DFT results

When Al2AgCuCo [Cmcm] is calculated with GGA-PBEsol, the average distance from Ag to its 12 nearest neighbors is 2.676 Å. We ran r²SCAN on Pd4Ag3AuZn2 [Amm2] and found that its average distance from Ag to its 12 nearest neighbors is 2.885 Å. When Cu10Au5Ag [Immm] is calculated with r²SCAN, the average distance from Ag to its 12 nearest neighbors is 2.718 Å. We ran r²SCAN on Au7AgHf [Fmm2] and found that its average distance from Ag to its 12 nearest neighbors is 2.924 Å.